{"formula": "cubic HfIrCuAl", "sg": "F-43m", "xc": "hybrid DFT (HSE06)", "computed Eg [eV]": 0.0}
{"formula": "Mo2NbSi2", "sg": "P4/mbm", "xc": "hybrid DFT (HSE06)", "computed Eg [eV]": 0.0}
{"formula": "hexagonal HfNbCN", "sg": "P-6m2", "xc": "hybrid DFT (HSE06)", "computed Eg [eV]": 0.0}
{"formula": "tetragonal Ni5SbTe2", "sg": "I4/mmm", "xc": "hybrid DFT (HSE06)", "computed Eg [eV]": 0.0}
{"formula": "tetragonal Ir2PtNi", "sg": "I-4m2", "case": "on the lattice of Ir2CoNi", "xc": "DFT (r2SCAN)", "computed Eg [eV]": 0.0}
{"formula": "rhombohedral Ca2HgO3", "sg": "R-3m", "xc": "DFT (LDA)", "computed Eg [eV]": 2.3}
{"formula": "tetragonal HfZrNb2Si2", "sg": "I4mm", "xc": "hybrid DFT (HSE06)", "computed Eg [eV]": 0.0}
{"formula": "tetragonal Cs4OBrI", "sg": "I4mm", "xc": "DFT (LDA)", "computed Eg [eV]": 0.6}
{"formula": "orthorhombic strontium stannate", "sg": "Cmcm", "xc": "HSE03", "computed Eg [eV]": 3.9, "expt.": "SrSnO3 (Pnma): band gap = 4.0 eV (approximate value)"}
{"formula": "Cs2Cu2SSe", "sg": "Amm2", "xc": "hybrid DFT (HSE06)", "computed Eg [eV]": 2.7}
{"formula": "monoclinic Ga2BN2Sb", "sg": "Cm", "xc": "hybrid DFT (HSE06)", "computed Eg [eV]": 0.0}
{"formula": "hexagonal ordered Si0.5Sn0.5", "sg": "P63mc", "xc": "AM05", "computed Eg [eV]": 0.3}
{"formula": "cubic Sr2LuFeO6", "sg": "Fm-3m", "xc": "HSEsol", "remark": "not the ground state", "computed Eg [eV]": 2.1}
{"formula": "orthorhombic In2Ga4AlP7", "sg": "Imm2", "case": "+1% uniaxial strain along [100]", "xc": "DFT (LDA)", "computed Eg [eV]": 1.1}
{"formula": "orthorhombic gallium orthoarsenate", "sg": "Cmmm", "xc": "DFT-PBEsol", "remark": "doubtful: two programs disagree under PBEsol", "computed Eg [eV]": 0.8}
{"formula": "orthorhombic Zr4C3O", "sg": "Cmmm", "xc": "r2SCAN+rVV10", "computed Eg [eV]": 0.0}
{"formula": "orthorhombic CaPb2Te3", "sg": "Immm", "xc": "HSEsol", "computed Eg [eV]": 1.6}
{"formula": "Sr2Au3Ge", "sg": "R-3m", "xc": "SCAN+rVV10", "computed Eg [eV]": 0.0}
{"formula": "hexagonal vanadium disulfide", "sg": "P63/mmc", "case": "on the lattice of NbS2", "xc": "DFT (LDA)", "computed Eg [eV]": 0.0}
{"formula": "LaScCS", "sg": "R3m", "xc": "hybrid DFT (HSE06)", "computed Eg [eV]": 0.8}
{"formula": "tetragonal LaCuGe3", "sg": "I4mm", "xc": "DFT (r2SCAN)", "computed Eg [eV]": 0.0}
{"formula": "cubic HfPdNiGa", "sg": "F-43m", "xc": "r2SCAN+rVV10", "computed Eg [eV]": 0.0}
{"formula": "rhombohedral Lu2BiSbO6", "sg": "R3", "case": "-0.5% biaxial strain in the (0001) plane", "xc": "DFT (r2SCAN)", "computed Eg [eV]": 3.6}
{"formula": "Sc3C2", "sg": "R-3c", "xc": "HISS", "computed Eg [eV]": 0.0}